Calculated properties

Crystal, Space group, System, Method, Remark, Result
Ag2MgSiS4, #121, -, GGA-PBEsol, -, mean atomic volume 21.1 Å3/atom
ZnBa2(110) surface, #139, film thickness 14.3 Å, vdW-DF3-opt1, -, average DOS within approximately ±0.2 eV of the Fermi level 1.169 states/eV per atom
Ag2Ca, #74, "Ca-site Hf (Hf(Ca)), site fraction 1/8", r2SCAN meta-GGA, -, lattice constant a 4.654 Å; cell parameter along the b axis 7.094 Å; cell parameter along the c axis 8.131 Å; avg. dopant–NN distance (16 neighbors) 3.356 Å; relative change in mean atomic volume -2.976 %
SnGaTi4(11-20) surface, #187, film thickness 4.6 Å, rev-vdW-DF2, -, average DOS within approximately ±0.2 eV of the Fermi level 1.613 states/eV per atom
CuFeHf2, #225, "neutral Cu vacancy (V(Cu)), relative to the pure elements, supercell of 32 atoms", PET-OMat-S (machine-learned potential), -, E_f 0.65 eV
HgMgTe2(11-20) surface, #156, film thickness 6.9 Å, GGA-PBEsol, -, surface energy per unit area 0.26 J/m^2
Nb6MoSn, Pm-3, "As substituting for Sn, 1 in 4", PBEsol+DMFT, -, largest screened d-shell local moment in the paramagnetic phase 0.090 μB; largest instantaneous d-shell moment m_inst 1.788 μB
Heusler AlCo2Ti(110) surface, -, film thickness 4.1 Å, SevenNet-l3i5 (machine-learned potential), -, surface energy per unit area 1.87 J/m^2
Ag2GeS2Te, #44, -, GGA-PBEsol, without LO-TO splitting, highest Γ-point phonon frequency 379 cm-1
AlNiW(100) surface, #65, film thickness 8.1 Å, r²SCAN+rVV10, -, WF 4.59 eV
NiHfGe, #62, -, GGA-PBEsol, -, mean atomic volume 14.9 Å3/atom
Nb2Hf3C3N2, #139, -, HSE06 hybrid DFT, -, calculated band gap 0.00 eV
NbO2I, -, "I-site Br (Br(I)) in a sheet, doped with 12.5% bromine", HSE06 hybrid DFT, -, calculated widest band gap in the vicinity of the Fermi level 1.971 eV; calculated ε(lowest unoccupied) − ε(highest occupied) 1.971 eV
dimagnesium tricarbide (Mg2C3), #12, "C-site B (B(C)) (5-fold site), site fraction 1/36", r²SCAN+rVV10, -, substitution energy E_sub 1.47 eV
L12 FePd3, Pm-3m, "(311) surface, 6.9 Å film", r2SCAN meta-GGA, -, average DOS within approximately ±0.2 eV of the Fermi level 0.597 states/eV per atom; electron spin polarization in an energy window around EF -47.18 %; largest single-site spin moment (m_max) 3.604 μB
CoMn5(100) surface, #65, film thickness 3.5 Å, LDA+SOC, -, net spin moment 2.92 μ_B/atom
rock-salt hafnium mononitride, #225, "Hf-site Zr (Zr(Hf)), site fraction 1/27", HSE06 hybrid DFT, -, substitution energy E_sub -0.24 eV
VHfCr2N4(11-20) surface, #160, film thickness 6.0 Å, r2SCAN meta-GGA, doubtful, largest single-site spin moment (m_max) 3.108 μB
LaSrSi4, #119, "neutral Sr interstitial (Sr(i)), relative to the pure elements, supercell of 30 atoms", r²SCAN+SOC, doubtful: it includes the strain energy of another functional's geometry, E_f 4.90 eV
AlAuPr, #62, -, PET-OMat-S (machine-learned potential), -, mean atomic volume 22.8 Å3/atom
SrGeF, #12, -, GGA-PBEsol, -, hole effective mass (harmonic mean over directions) 0.974 m_0
Zn4CdS2Se3(11-20) surface, #160, film thickness 7.9 Å, DFT-LDA, -, IP 5.90 eV
BiSc2LiO6, #146, -, GGA-PBEsol, -, ΔHf -2.40 eV per atom
SnAu2Ba2, #71, -, DFT-LDA, -, average DOS within approximately ±0.2 eV of the Fermi level 0.321 states/eV per atom
D022 niobium trialuminide(100) surface, -, film thickness 9.6 Å, r2SCAN meta-GGA, -, average DOS within approximately ±0.2 eV of the Fermi level 0.410 states/eV per atom
SnGa2In(100) surface, #129, film thickness 7.4 Å, GGA-PBEsol, -, calculated band gap 0.00 eV
TiSi2NbC4, P3m1, "neutral Nb-on-Ti antisite, 32-atom cell, from the pure elements", SevenNet-0 (machine-learned potential), -, E_f 0.66 eV
ZnMg2Si(010) surface, #38, film thickness 11.7 Å, HSE06 hybrid DFT, -, WF 3.95 eV
Mo7Nb9, #221, "Nb-site Zr (Zr(Nb)) (next to 8 Nb), site fraction 1/18", r²SCAN+SOC, -, average DOS within approximately ±0.4 eV of the Fermi level 0.798 states/eV per atom
SnPdMgLi, #216, -, WC, -, average DOS within approximately ±0.4 eV of the Fermi level 0.266 states/eV per atom
SnRh4Sc5, #123, "neutral Sn antisite on the Rh site (Sn(Rh)) (site 2 of 2), 40-atom simulation cell", GGA-PBEsol, -, average DOS within approximately ±0.4 eV of the Fermi level 0.506 states/eV per atom
Pt3SeS3Te2, #156, "neutral Te vacancy (V(Te)) (site 2 of 2), 36-atom simulation cell", rVV10, -, average DOS within approximately ±0.4 eV of the Fermi level 0.369 states/eV per atom